First-principles data

the reaction Al(CH3CH(CH2)CH3)Cl* → Al(CH3CH(CH2)CH3)* + Cl* on Al/Sc-terminated Al3Sc(111) was studied in rev-vdW-DF2 (remark: this method puts whole depositions too far uphill), where its reaction energy E_rxn, non-interacting separate adsorbates equals 0.06 eV.
Within HSE06 on r²SCAN geometries, an O atom (bonded to 3 In and 1 Ga at 1.87 to 2.35 Å) in amorphous In-Ga-Zn oxide (In:Ga:Zn = 3:1:1) (defect-free, quenched sample 4) (remark: such values missed their lab check; a learned potential made the glass) is found to have a nuclear quadrupole coupling constant C_Q of ¹⁷O of -3.10 MHz.
Al_C in cubic diamond (carbon) (charge +1, spin 1, about C3v symmetry, nucleus: C with 4 C at 1.49 to 1.56 Å, 1.49 Å from the atom with the most spin, mean of 3 alike) was studied in r²SCAN on HSE06 geometries (remark: probably depends on the cell's size; in a test radical the isotropic part was over 25% off the all-electron value), where its A_iso(¹³C) equals -3.28 MHz and its anisotropic ¹³C HFC A_aniso (A∥ = A_iso + 2A_aniso) equals 1.13 MHz.
Within ωB97M-V/SMD//B3LYP-D4, the aqueous cleavage of the Si-Si bond of Si(BH3⁻)(SiH3)(OH)-SiH3 (a cluster model of silicon with boron) by HF2⁻ (explicit solvation by 3 extra waters, 1 molar etchant, direct channel, not via an adduct) (remark: this method missed its lab check; continuum solvation is poor at so high a charge) is found to have a gas-phase electronic term ΔE‡_gas of the Gibbs energy of activation at 25 °C of 191.6 kJ mol⁻¹, a continuum solvation contribution to the Gibbs energy of activation at 25 °C of -165.5 kJ mol⁻¹, a zero-point energy contribution to the Gibbs free energy of activation at 25 °C of 5.0 kJ mol⁻¹, a thermal enthalpy term in the activation free energy at 25 °C of 0.6 kJ mol⁻¹ and an entropic contribution (−TΔS‡) to the Gibbs free energy of activation at 25 °C of 51.9 kJ mol⁻¹.
Within r²SCAN+rVV10, Mo(CO)₆ adsorbed on amorphous SiO₂ with 2.1 OSiMe3 and 2.1 OH per nm² (molecularly adsorbed at 0.69 per nm²) (remark: one small patch, and a learned potential made the glass; the surface is metastable, as it has a lower form) is found to have a smallest interatomic distance between non-bonded adsorbate O and surface H atoms of 2.56 Å and a largest Δr(Mo–C) upon adsorption of 0.016 Å.
the gas-phase dissociation GaMe2(SH) → GaMe2 + SH was studied in ωB97M-V//ωB97X-D3(BJ) (remark: not checked against measurements), where its D_0 equals 3.81 eV.
A Si dangling bond (backed by two Si and one Ge, a centre of the Pb family) near the interface of SiO₂ on strained Si₀.₇₅Ge₀.₂₅(001), lattice-matched in-plane to Si (0.9 Å into the Si0.75Ge0.25 from interface 1, total charge 0, reaction: Si• + NH3 → Si-NH2 + H) was studied in r²SCAN + harmonic transition-state theory (remark: one path at one site in one model; the bonds that change differ from those named; the released atom ends up bonded, not free; may include a change elsewhere in the stack; the products have a lower arrangement; only H's modes are counted; no tunnelling; not checked against measurements), where its KIE (k_H/k_D) of the reverse reaction at 125 °C equals 2.3 and its KIE (k_H/k_D) of the reverse reaction at 400 °C equals 1.8.
dissociation of adsorbed CH₂CHCH into CHCHCH* and H* on Si-terminated t-MoSi₂(112) (tetragonal) was studied in r²SCAN+rVV10//rev-vdW-DF2 (remark: the same calculation in rev-vdW-DF2 missed its lab check), where its energy barrier for the surface reaction from the adsorbed initial state equals 1.51 eV.
Within GGA-PBEsol, wurtzite GaN doped with 4.17% B on the cation sites (single-domain (0001) epitaxial film, +2% biaxial strain, alloy modeled by one Ga₄₆B₂N₄₈ SQS) (remark: the same calculation in r2SCAN+rVV10 missed its lab check) is found to have a d33,f along the film normal of 2.71 pm/V.
the coincidence interface of Pnma NiSi(010) with Ta-terminated WC-type TaN(0001) (near-coincidence 5:19 cell, rotated through 7.4°, TaN layer under 3.5% and -3% in-plane strain) was studied in RPBE (remark: not checked against measurements; an idealized interface; the partner is strained, as a thick film wouldn't be; a lower structure may exist), where its W_sep for cleavage within the NiSi, interfacial NiSi layer left on the interface equals 2.44 J m-2.
the uncharged aqueous species [Ga(C₆H₄O₂)(OH)(H₂O)₃] (octahedral, singlet, ligand bound by 2 phenolic O; ligand, in any protonation state: catecholate) was studied in B3LYP-D4/C-PCM with 12 explicit outer waters, where its mean bond length from Ga to the ligand's phenolic O equals 1.977 Å, its mean Ga–O(hydroxo) distance equals 1.904 Å, its d_avg(Ga–OH₂) equals 2.073 Å, its H-bond count with outer waters (solute as donor) equals 5 and its number of HOH···solute hydrogen bonds from the outer waters equals 6.
Tetrakis(tert-butoxo)hafnium adsorbed on a full inhibitor layer of 3-hexyne (bound by hexyne → C6H9* + ½ H2; 3.2 per nm²), less one molecule per cell, on bare Ru(0001) (1.57 nm² cell) was studied in optB88-vdW//r²SCAN+rVV10 (remark: not checked against measurements), where its adsorption energy for molecular (undissociated) adsorption, negative if favorable equals -1.12 eV.
the gas-phase ion-pair formation e⁻ + Bi(SH)3 → Bi(SH)2⁺ + SH⁻ + e⁻ was studied in r²SCAN-D4//ωB97X-D3(BJ) (remark: not checked against measurements), where its 0 K thermochemical limit for the reaction equals 7.34 eV.
An O atom (neighbours Ga at 1.85 Å (which has 4 O), Zn at 2.05 Å (4 O), Zn at 2.13 Å (5 O), In at 2.15 Å (5 O); 3.01 Å from the defect) at an O vacancy (charge 0; the missing O was bonded to 1 In, 1 Ga and 1 Zn; nearest metals Ga at 1.8 Å, In at 2.1 Å, Zn at 2.4 Å, Ga at 2.8 Å and Ga at 3.2 Å) in amorphous InGaZnO₄ was studied in r²SCAN with half a core hole (remark: such values missed their lab check; a learned potential made the glass; it may ionize in a larger cell), where its oxygen K-edge absorption threshold shift ΔE relative to the same atom in the absence of the defect equals -0.14 eV and its O K-edge XAS spectral centroid relative to that of the same atom in the absence of the defect equals -0.08 eV.
Within CCSD(T)//ωB97X-D3(BJ), the gas-phase dissociative ionization e⁻ + InH3(NMe3) → InH2(NMe3)⁺ + H + 2 e⁻ (remark: not checked against measurements) is found to have a 0 K thermochemical limit for the reaction of 8.61 eV.
tetragonal GaPt₃ (I4/mcm) (geometry optimized at the r²SCAN level) was studied in r²SCAN with spin–orbit coupling (remark: the lattice has imaginary phonons at 295 K in one or more functionals), where its resistivity–mean free path product for transport along a, constant-λ approximation equals 12.8 ×10⁻¹⁶ Ω m², its ρλ along the c axis at constant λ equals 16.0 ×10⁻¹⁶ Ω m² and its product of bulk resistivity and electron mean free path ρ_0λ (constant λ, conductivity averaged over directions) equals 13.7 ×10⁻¹⁶ Ω m².
Within r²SCAN+rVV10//rev-vdW-DF2, the reaction CH₃CH₂CH₂C* → CH₃CH₂CHC* + H* on Ru/Si-terminated CsCl-type RuSi(110) (remark: not checked against measurements) is found to have a reaction energy E_rxn, non-interacting separate adsorbates of -0.13 eV.
an isolated system of one neutral neon atom and one neutral rhenium atom (state: lowest found, energy reference: free atoms) was studied in scalar-relativistic ωB97M-V (remark: not checked against measurements), where its interaction potential at an internuclear distance of 0.25 Å equals 7169.5 eV, its interaction potential at an internuclear distance of 0.3 Å equals 4597.4 eV, its interaction potential at an internuclear distance of 0.35 Å equals 3055.2 eV, its interaction potential at an internuclear distance of 0.4 Å equals 2114.4 eV, its interaction potential at an internuclear distance of 0.45 Å equals 1509.6 eV and its interaction potential at an internuclear distance of 0.5 Å equals 1098.1 eV.
Within GGA-PBEsol, Mg at the Mo Σ3 (111) symmetric tilt GB with [11̄0] tilt axis (bcc) (area per solute atom of 0.69 nm²) (remark: only its sign in r2SCAN was checked against measurements) is found to have a Rice-Wang change in work of separation per solute atom, solute at its most stable site on either fracture surface (negative if embrittling) of -1.34 eV.
Within harmonic transition-state theory on optB88-vdW//rev-vdW-DF2, the dissociation of adsorbed MoCl₅ into adsorbed MoCl₄ and Cl on Mo/N-terminated β-Mo₂N(001) (remark: the same calculation in rev-vdW-DF2 missed its lab check on barriers; it probably has a faster way to split) is found to have a log₁₀ of the forward rate constant k_f (s⁻¹) at 200 °C of 9.8, a log₁₀ of the forward rate constant k_f (s⁻¹) at 300 °C of 10.3, a log₁₀ of the forward rate constant k_f (s⁻¹) at 400 °C of 10.7, a log10 of the reverse reaction rate per site in s⁻¹ at unit coverages and 300 °C of 0.2 and a log10 of the reactive sticking coefficient at 300 °C of 0.0.
Within DD-PBE0 on r²SCAN+rVV10 geometries, rutile TiO2 with 1 La for Ti and 1 F for O in 16 formula units (lowest arrangement found, stress-free, space group Cm) (remark: not checked against measurements; the rutile cell is partly reconstructed; the rutile cell can't hold a distortion that may lower it) is found to have a theoretical bandgap energy of 3.26 eV.
the gas-phase dissociation AlCl3(NH3) → AlCl3 + NH3 was studied in r²SCAN-D4//ωB97X-D3(BJ) (remark: not checked against measurements), where its D_0 equals 1.59 eV.
hexagonal BRh₆Sn₄ (P6₃/mmc) (geometry optimized at the r²SCAN level) was studied in PBEsol + Boltzmann transport with a constant mean free path (remark: not checked against measurements), where its Δρ_⊥/ρ_0 (orbital, averaged over three axes, Bλ = 100 T·nm) equals 1.1 %, its Δρ_⊥/ρ_0 (orbital, averaged over three axes, Bλ = 1000 T·nm) equals 44 %, its orbital Δρ/ρ (B ∥ I, three-axis average, Bℓ = 100 T nm) equals 0.43 % and its orbital Δρ/ρ (B ∥ I, three-axis average, Bℓ = 1000 T nm) equals 14 %.
Within PBE0-D3(BJ) on r²SCAN+rVV10 geometries, the reaction Si-O + NH3 → Si-NH2 + H-O of one molecule with one Si-O bond in borophosphosilicate glass (BPSG) with 3 B and 2 P atoms per 14 Si atoms (Si₂₈B₆P₄O₇₅ cell) (one representative site, d(Si–O) = 1.61 Å, ∠Si–O–Si = 150°, attacked Si bound to 4 O, leaving O to 2 Si) (remark: barely checked against measurements; the glass is a bond-switching model; probably about 0.2 eV too low, to judge by coupled cluster on molecules) is found to have an energy of the transition state with respect to the separated reactants (free molecule and glass) of 1.83 eV.